{"formula": "amorphous In-Ga-O with In:Ga = 2:1", "case": "O atom (bonded to 2 In and 1 Ga; 3.61 Å from the defect) at an O vacancy with one H 4.4 Å away (charge +1; as H on metal; the missing O was bonded to 1 In and 2 Ga; the metals nearest to the vacant site are Ga at 2.1 Å, Ga at 2.5 Å, In at 2.7 Å, In at 3.1 Å and Ga at 3.2 Å)", "xc": "LAK on r²SCAN geometries", "remark": "such values missed their lab check; a learned potential made the glass", "¹⁷O QCC (C_Q) [MHz]": 5.55}
{"formula": "diffusion of the pair of substitutional As and a vacancy on Si sites along the (112)[1-10] symmetric tilt grain boundary in C11b MoSi2", "xc": "DFT-PBEsol", "remark": "not checked against measurements", "point-defect segregation energy from bulk MoSi2 (negative if exothermic) [eV]": -1.95}
{"formula": "zincblende GaP", "sg": "F-43m", "case": "complex of a P vacancy and a Zn atom occupying a Ga lattice site, charge +1, spin 1/2, about C3v symmetry, nucleus: Ga with 3 P at 2.32 Å, with the most spin, mean of 3 alike", "xc": "DFT-HSE06", "remark": "this charge is never the stable one; the isotropic part lacks core polarization", "principal value of A(⁶⁹Ga) closest to zero [MHz]": 88.6, "middle principal value of A(⁶⁹Ga) by magnitude [MHz]": 89.3, "principal value of A(⁶⁹Ga) with the greatest magnitude [MHz]": 197}
{"formula": "zinc-blende ZnSe", "sg": "F-43m", "case": "N on Se's site next to a vacancy of Se, in its lowest form at each charge", "xc": "DFT-HSE06", "remark": "not checked against measurements", "Ω_rel for q = -1 with EF at the valence-band maximum [Å³]": -52.5, "charge-state -1 relaxation volume, Fermi level pinned to the conduction band edge [Å³]": -64.1, "minimum dE_f/dε over defect orientations for biaxial tensile strain in the (001) plane, q = -1, EF at the VBM [meV/%]": 144, "largest (most positive) strain derivative of the formation energy among defect orientations, (001) biaxial tension, charge state -1, Fermi level at the valence band maximum [meV/%]": 188, "strain derivative of the defect formation energy for uniaxial stress along [110] (tensile strain positive), charge state -1, EF at the VBM, minimum over defect orientations [meV/%]": 35, "maximum strain derivative of the defect formation energy over orientations, uniaxial tension along [110], charge state -1, Fermi level at the VBM [meV/%]": 122}
{"formula": "cubic Y2O3", "sg": "Ia-3", "case": "Zr on Y's site next to a vacancy of O, charge 0, spin 1/2, on the Y site with 6 O at a mean 2.28 Å, about C1 symmetry, nucleus: O with 4 Y at 2.26 to 2.31 Å, 5.73 Å from the atom with the most spin", "xc": "DFT-HSE06", "oxygen-17 hyperfine interaction tensor eigenvalue closest to zero [MHz]": -6.25, "intermediate-magnitude principal value of the ¹⁷O hyperfine tensor [MHz]": -6.48, "largest-magnitude principal value of the ¹⁷O hyperfine tensor [MHz]": -10.6, "core-polarization contribution to the ¹⁷O isotropic hyperfine coupling constant [MHz]": 0.89}
{"formula": "bare MgO(100)", "case": "ordered monolayer of the thiol C12H26S (R-SH → RS* + H*, R = dodecyl, H* on a surface anion), 4.55 molecules per nm², 2 per cell", "xc": "rev-vdW-DF2", "remark": "this kind of calculation missed its lab check; protons moved, so the layer isn't quite the equation's product", "monolayer thickness d between the uppermost atoms of the uncoated substrate and of the molecules, neglecting H [Å]": 14.7}
{"formula": "Si–Si bond scission in SiF3-SiH3 (Si cluster model) by aqueous F⁻ in the presence of NH4⁺", "case": "associative reaction path, 1 M etchant as a preformed complex, 3 added explicit waters", "xc": "ωB97M-V/C-PCM//B3LYP-D4", "remark": "this method missed its lab check; the change with temperature is unreliable", "log10(k_Eyring/s⁻¹) per bond at 80 °C with 1 mol/L pre-associated etchant": -0.1}
{"formula": "ethylenediamine-assisted hydrolysis of the Si–C bond in the low-k organosilicate cluster model Si(OSiH3)2(OH)–CH3 in aqueous solution", "case": "with 3 extra explicit water molecules and 1 M etchant, via an associative route", "xc": "ωB97M-V/C-PCM//B3LYP-D4", "remark": "this method missed its lab check", "Gibbs free energy of the reactant complex relative to the separated reactants at 25 °C [kJ/mol]": 12.7, "G_rel of the Si–O bond-forming, H-transfer transition state TS1 (25 °C, zero at separated reactants) [kJ/mol]": 57.7, "relative Gibbs energy of the intermediate adduct (25 °C, separated reactants taken as zero) [kJ/mol]": 42.4, "free energy of the second transition state (Si–C bond breaking and hydrogen transfer) relative to the isolated reactants at 25 °C [kJ/mol]": 152.6, "relative free energy of the product complex (PC) at 25 °C, with the sum of the isolated reactants set to zero [kJ/mol]": -84.5}
{"formula": "α-cristobalite SiO2(101) with 4.9 single silanols per nm²", "case": "band of the Si-O stretch of OH bonded to Si (mixed with the motion of the slab's own bonds; 5 modes per cell) at the reacting site after the step O-HfCl3* + Me2NNH2 → O-HfCl2(NHNMe2)* + HCl (earlier: HfCl4 binds at O-H and loses Cl as HCl), 1.6 nm² cell", "xc": "r²SCAN+rVV10", "remark": "such values missed their lab check in r2SCAN+rVV10; the product may have lower forms", "intensity-weighted average harmonic wavenumber [cm⁻¹]": 963, "harmonic wavenumber ν̃ of the deuterated analogue (D instead of H) [cm⁻¹]": 937}
{"formula": "bare β-Ga2O3(010)", "case": "Cl atom (in Cl2HSi; bonded to Si) of reacted SiHCl3 (split into Cl2HSi (on Ga and O) and Cl (on Ga)), coverage 0.73 per nm²", "xc": "PBEsol ΔSCF on r²SCAN+rVV10 geometries", "remark": "its lab check passed, but had no case like this; the surface is metastable, as it has a lower form; other products may be lower", "Cl 2p3/2 core ionization energy (relative to the vacuum level of the surface with no adsorbate, calibrated using one experimental peak) [eV]": 206.33}
{"formula": "WC", "sg": "P-6m2", "case": "free-standing 3.03 nm thick (10-10) film, 24 atomic layers, unlike faces with the top one C-terminated, 300 K, current along [1-210]", "xc": "PBEsol + non-self-consistent spin-orbit coupling on rescaled r²SCAN geometries", "remark": "not checked against measurements; functionals differ widely on its moments", "conductance per unit width in the ballistic limit [G₀/nm]": 17.1, "Sharvin conductance per unit cross section GSh/A [×10¹⁵ S/m²]": 0.440, "ballistic conductance per unit area normalised by its bulk value": 1.47, "fraction of bulk conductivity at the same constant scattering time": 1.50}
{"formula": "wurtzite GaN", "sg": "P63mc", "case": "complex of a F atom occupying a N lattice site and a Ca atom occupying a Ga lattice site, charge 0, spin 1/2, about C1 symmetry, nucleus: Ga with 4 N at 1.93 to 1.95 Å, 3.12 Å from the atom with the most spin", "xc": "DFT-HSE06", "remark": "this charge is never the stable one; the isotropic part lacks core polarization", "Fermi contact term for ⁶⁹Ga [MHz]": 88.3, "Ga-69 dipolar hyperfine constant A_dip (A∥ = A_iso + 2A_dip) [MHz]": 4.11}
{"formula": "Al3Sc", "sg": "Pm-3m", "case": "unsupported 1.3-nm-thick nanosheet with (110) faces, made, 9-atomic-layer slab, Al termination on both surfaces, ordered N overlayer adsorbed on the upper one at a coverage of 4.2 atoms/nm²", "xc": "RPBE on rescaled r²SCAN geometries", "density of states at the Fermi energy per conductor atom [states/(eV atom)]": 0.408}
{"formula": "Al(CH3CH(CH2)CH3)2Cp adsorbed on Al/Cu-terminated θ-CuAl2(101)", "xc": "rev-vdW-DF2", "remark": "this method missed its lab check", "formation energy relative to gas-phase Al(CH3CH(CH2)CH3)2Cp [eV]": -1.44, "reaction energy of formation from solid aluminum, gaseous CH4 and gaseous H2 [eV]": 9.46}
{"formula": "wurtzite ZnS with Mg on 33.3% of the cation sites", "case": "stress-free, one quasi-random Zn32Mg16S48 cell, uniform polarization reversal through the layered hexagonal structure", "xc": "HSE06 on r²SCAN+rVV10 geometries", "calculated energy gap (at the transition state) [eV]": 2.76}
{"formula": "clean Al(100) surface after addition of 0.8 F/nm²", "case": "recoil ejection of AlF from the surface, AlF with its shared ligands kicked outward normal to the surface, its Al bonded to 8 surface Al atoms and its F atoms making 1 bonds to surface Al, Al 1.16 Å under the uppermost atom, 1.27 nm², 0 K, one run at 3.124 eV recoil", "xc": "r²SCAN molecular dynamics", "maximum restoring force on AlF [eV/Å]": 1.28, "upward displacement of the AlF at maximum restoring force [Å]": 0.45, "ejection angle from the surface normal as the AlF clears the surface [degrees]": 7, "lateral center-of-mass kinetic energy of AlF upon detachment from the surface [eV]": 0.00, "ro-vibrational KE of AlF upon detachment from the surface [eV]": 0.38, "Ek(slab) when the AlF gets clear of the surface [eV]": 0.20}
{"formula": "monolayer WSe2 capped with amorphous HfO2", "case": "W atom (bonded to 5 Se at 2.47 to 2.54 Å; 3.0 Å from the defect's centre; 2.9 Å into the monolayer WSe2 from the other interface) at a Se vacancy with added 2 F (charge -2; 1.2 Å into the monolayer WSe2 from the interface) in a stack", "xc": "HSE06 ΔSCF on HSE06+D3(BJ) geometries", "remark": "atoms' shifts narrowly missed their lab check; one small model of the interface", "W 4f BE shift with respect to the mean line of pristine 1L WSe2 [eV]": -1.27}
{"formula": "ZrSiO4", "sg": "I41/amd", "case": "complex of H in an interstitial position and a Zr vacancy, charge -1, C1 symmetry, local vibrational mode: the 3rd highest of 3, in a phonon gap", "xc": "DFT-r2SCAN", "remark": "its lab check passed, but had no case like this; may lie within the host's longitudinal optical band", "ν_harm [cm⁻¹]": 715, "harmonic vibrational frequency with ¹⁸O substituted for ¹⁶O at the defect O atom [cm⁻¹]": 707}
{"formula": "NH3(ads) → NH2(ads) + H(ads) on Mo(321) at a (CH3)3CN precoverage of 3.0 nm⁻²", "case": "simulation cell of 1.67 nm² in the surface plane", "xc": "RPBE//rev-vdW-DF2", "remark": "the layer rearranges into a lower form than its reference; the layer has a lower arrangement that the search missed; counts from the reactant's rearranged layer; the top may be too high, as its layer is in a higher form than the reactant's; the search may have missed a lower arrangement of the layer", "forward activation barrier from the adsorbed reactant [eV]": 1.20}
{"formula": "hydroxylated monoclinic HfO2(-111) surface (2.3 terminal OH/nm², 2.3 bridging OH/nm²)", "case": "N atom (in C4H12N2Zr; bonded to 2 C and Zr, and to Hf of the surface) of the adsorbed product of the step O-H* + O-Zr(NMe2)3* → (O)2Zr(NMe2)2* + HNMe2 (earlier: Zr(NMe2)4 binds at O-H and loses NMe2 as HNMe2), coverage 0.76 × 10¹⁴ cm⁻²", "xc": "r²SCAN ΔSCF on r²SCAN+rVV10 geometries", "remark": "not checked against measurements; the product may have lower forms", "core-level shift (CLS) of N 1s relative to N with 2 C and one Zr as bonded neighbours in the isolated Zr(NMe2)4 molecule [eV]": 0.14, "initial-state ΔBE of N 1s (reference: N bonded to 2 C and Zr in Zr(NMe2)4 vapor) [eV]": 1.09, "final-state (screening) part of the N 1s shift relative to N bonded to 2 C and Zr in gaseous Zr(NMe2)4 [eV]": -0.95}
{"formula": "surface reaction PF(ads) → F(ads) + P(ads) on Rh(100)", "xc": "optB88-vdW//rev-vdW-DF2", "remark": "not checked against measurements", "ΔEr (each adsorbed species calculated separately) [eV]": 0.37}
{"formula": "a-Al2O3-coated a-InGaZn4O7", "case": "Al atom (bonded to 4 O at 1.79 to 1.96 Å and 1 S at 2.29 Å; bonded to the added S; 2.2 Å into the amorphous Al2O3 from the interface) at an O vacancy with added S (charge 0; 0.1 Å into the amorphous Al2O3 from the interface) in a stack", "xc": "r²SCAN ΔSCF on HSE06 geometries", "remark": "atoms' shifts narrowly missed their lab check; one small model of the interface; includes a wider rearrangement of the stack; the frozen core made Al's shifts 12% off in test molecules", "aluminum 2p binding energy minus its average over the interior of the amorphous Al2O3 lacking the defect [eV]": -0.37}
{"formula": "Al3Zr", "sg": "I4/mmm", "case": "complex of an Al vacancy and N in an interstitial position, vacancy on the 4d Al site, in a hole beside the vacant site, D023 structure", "xc": "DFT-r2SCAN", "relaxation volume V_rel calculated with a supercell of 200 lattice sites [Å³]": 5.2, "distance from the point-defect atom to the closest aluminum atom [Å]": 1.95, "distance from the N defect atom to the center of the vacant site [Å]": 2.28, "QTAIM charge of the N defect atom [e]": -2.42}
{"formula": "diamond cubic Si", "sg": "Fd-3m", "case": "Bi on Si's site next to interstitial N, charge +1, spin 1/2, about Cs symmetry, nucleus: Bi with 4 Si at 2.64 to 2.77 Å, part of the defect, 3.38 Å from the atom with the most spin", "xc": "r²SCAN on HSE06 geometries", "remark": "sensitive to the k-mesh", "Voronoi atomic spin population ρ [electrons]": 0.050}